DFT results

Q: What does r²SCAN give for Sc5RuRh4 [P4/mmm, tetragonal]?
A: The modulus of rigidity is 66.9 GPa, the Young's modulus of elasticity is 175 GPa, the lateral contraction ratio ν is 0.31, the theoretical density is 7.44 g/cc, the bulk modulus is 151 GPa and the A^U is 0.19.

Q: What does r²SCAN give for CaAu7 [Fm-3m, cubic]?
A: The CIELAB lightness is 86, the color coordinate a* is 3, the CIELAB b* (+ yellow, − blue) is 9 and the CIELAB chroma is 9.